formula  space group  functional  mean atomic volume [Å^3/atom]
MoW2S3Se3  Cm, monoclinic  PET-OMAD-S+D3(BJ) (machine-learned potential)  17.7
ordered Ga0.5Al0.5As0.25P0.75  Pm, monoclinic  DFT (PBEsol)  20.9